First-principles data

## BaPdZn2 [Cmcm], (001) surface, 11.3 Å film
DFT-PBEsol results
vacuum work function: 3.51 eV

## NiSe [P-3m1], sheet, 1 layer
hybrid DFT (HSE06) results
remark: doubtful
vacuum work function: 4.99 eV

## Sc2Se, (100) film, about 7 Å thick
rev-vdW-DF2 results
vacuum work function: 3.57 eV

## CuGe2Hf [P4/nmm, #129], (100) face, d_slab = 3.8 Å
vdW-DF-cx results
vacuum work function: 4.41 eV

## LaPdGe2Si [I4mm], (100) surface, 6.7 Å film
DFT (r2SCAN) results
vacuum work function: 3.95 eV

## Pd4Si4Sr [I4/m, #87], (100) face, d_slab = 8.3 Å
optB86b-vdW results
vacuum work function: 4.33 eV

## Au3Pt2 [R-3m, #166], (10-11) face, d_slab = 4.9 Å
hybrid DFT (HSE06) results
remark: doubtful
vacuum work function: 5.86 eV

## AgPd2Y4 [R-3m, #166], (10-11) face, d_slab = 12.6 Å
BLYP results
vacuum work function: 1.94 eV

## BCaNRu [P4/nmm, #129], (100) face, d_slab = 5.4 Å
DFT-PBEsol results
vacuum work function: 3.91 eV

## tin carbide (SnC) [R-3m, #166], (11-20) face, d_slab = 3.5 Å
r2SCAN+rVV10 results
vacuum work function: 3.70 eV

## Rh2SrZn2 [I4/mmm, #139], (100) face, d_slab = 8.5 Å
r2SCAN+D3(BJ)-ATM results
vacuum work function: 3.73 eV

## AlCCrTa [P6_3mc, #186], (10-10) face, d_slab = 12.9 Å
DFT (r2SCAN) results
vacuum work function: 4.24 eV

## HfAu2Zn, (110) film, about 9 Å thick, with Mn for the outermost Hf
DFT (r2SCAN) results
vacuum work function: 4.45 eV

## NbS3SeW, substitutional Sb impurity at the Se site in a sheet, 1 in every 6 substituted
HSEsol+SOC results
remark: doubtful
vacuum work function: 6.06 eV

## PPd2 [Fm-3m, #225], (111) face, d_slab = 9.8 Å
BEEF-vdW results
vacuum work function: 4.61 eV

## Zr5Zn [P4/mmm], (110) surface, 4.5 Å film
DFT-PBEsol results
vacuum work function: 3.99 eV

## CO5Sc5 [C2/m, #12], (100) face, d_slab = 14.2 Å
AM05 results
vacuum work function: 1.70 eV

## NbPd8, (100) thin film, ~8 Å thick ({110} of the parent cubic lattice), outermost Pd replaced by Pt
DFT (r2SCAN) results
vacuum work function: 5.42 eV

## GeIrTi [P-6m2, #187], (11-20) face, d_slab = 6.4 Å
r2SCAN+SOC results
vacuum work function: 4.48 eV

## CoNi3Sc4 [P4/mmm, #123], (110) face, d_slab = 8.8 Å
DFT (r2SCAN) results
remark: doubtful
vacuum work function: 3.66 eV

## Bi2InY, (110) thin film, about 9 Å thick, with lutetium in place of the outermost yttrium
hybrid DFT (HSE06) results
vacuum work function: 3.90 eV

## N5Ti6 [C2/m, #12], (110) face, d_slab = 8.5 Å
hybrid DFT (HSE06) results
vacuum work function: 3.16 eV

## Mg4Sn3Zn [P4/mmm, #123], (110) face, d_slab = 6.8 Å
hybrid DFT (HSE06) results
vacuum work function: 3.98 eV

## Se5Y6Zn [C2/m, #12], (010) face, d_slab = 12.1 Å
DFT-PBEsol results
vacuum work function: 2.88 eV

## Al7Zn2 [P-31m, #162], (10-10) face, d_slab = 4.2 Å
DFT (r2SCAN) results
vacuum work function: 4.37 eV

## Sc2Rh6B [Fm-3m], (111) surface, 9.1 Å film
DFT (r2SCAN) results
vacuum work function: 4.57 eV

## Ba2GePd, (11-20) thin film, ~9 Å thick, indexed on the ordered crystal's axes, outermost Pd replaced by Au
DFT (r2SCAN) results
vacuum work function: 2.74 eV

## CaMg3Sr2, (110) thin film, ~9 Å thick, indexed on the ordered crystal's axes, outermost Ca replaced by Y
DFT (r2SCAN) results
vacuum work function: 3.14 eV

## RuIr2Co2 [P-3m1], (10-10) surface, 4.6 Å film
DFT (LDA) results
vacuum work function: 4.78 eV

## Ru5Si4Ta, (101) thin film, ~9 Å thick, indexed on the ordered crystal's axes, outermost Ru replaced by Ir
r2SCAN-L results
vacuum work function: 4.74 eV

## CHf2N [I4_1/amd, #141], (101) face, d_slab = 8.1 Å
hybrid DFT (HSE06) results
vacuum work function: 2.19 eV

## LaRh2P2 [P4/nmm], (100) surface, 10.4 Å film
DFT (r2SCAN) results
vacuum work function: 3.87 eV